First-principles data

| Formula | Symmetry | Theory | Result |
|---|---|---|---|
| Ti6NiRh | I4/mmm | r²SCAN | color coordinate L* 78; redness (a*) 4; colour coordinate b* 3; chroma (C*ab) 5 |
| LaAgPb | P63mc | r²SCAN | C_abs/V of a small sphere in water (400–700 nm) 15 μm²/μm³; C_abs/V of a small sphere in water (700–1350 nm) 2.6 μm²/μm³ |
| Cu3Cr3Te8 | R-3m | r²SCAN | largest magnetic moment from the spin density integrated over an atomic sphere 3.06 μB |
| LaIr6Si4 | P-6m2 | r²SCAN | La 5d orbital occupancy per atom 2.3; DOS-weighted average of E − EF over occupied La 5d states -3.50 eV; La 4f orbital occupancy per atom 0.2; DOS-weighted average of E − EF over occupied La 4f states -2.28 eV; Ir 5d orbital occupancy per atom 8.0; DOS-weighted average of E − EF over occupied Ir 5d states -3.51 eV |
| TbPt2Sn | P63/mmc | r²SCAN | D(EF) with spin-orbit interaction 0.44 per eV per atom |
| PbCo2V2O8 | I41cd | r2SCAN+U | largest magnetic moment from the spin density integrated over an atomic sphere 2.59 μB; average spin splitting in the highest 1 eV of occupied states 0.022 eV; mean spin splitting ⟨ΔEs⟩ of the empty bands (lowest 1 eV) 0.015 eV; relative energy of the lowest-lying non-altermagnetic spin structure (lowest altermagnet taken as zero) 0.0 meV per magnetic atom |
| BaFeN3 | C2/m | r²SCAN | resistivity–mean free path product along the worst axis 536 ×10⁻¹⁶ Ω m² |
| BaNi5Ge2 | Immm | r²SCAN | resistivity–mean free path product along the worst axis 18.0 ×10⁻¹⁶ Ω m² |
| C14H11N3S2 | P-1 | r2SCAN+rVV10 | G 6.4 GPa; Young modulus 16.9 GPa; Poisson's coefficient ν 0.31; density 1.58 g/cm^3; inverse volume compressibility 13.9 GPa; A^U 7.4 |
| Na2RhP2 | P4/mbm | r²SCAN | imaginary part of the interband dielectric function at 0.5 eV 4.3; imaginary part of the interband dielectric function at 0.75 eV 6.0; imaginary part of the interband dielectric function at 1 eV 0.32; imaginary part of the interband dielectric function at 1.25 eV 2.4; imaginary part of the interband dielectric function at 1.5 eV 6.0; imaginary part of the interband dielectric function at 2 eV 4.7 |
| Y2Ni2Ga | Cmmm | r²SCAN | distance between nearest nickel atoms 2.40 Å; NN Ni–Ga separation 2.65 Å; NN Y–Ni separation 2.80 Å |
| Tl2Ag2UTe4 | C2/m | r2SCAN+rVV10 | electron effective mass 3.00 m0 |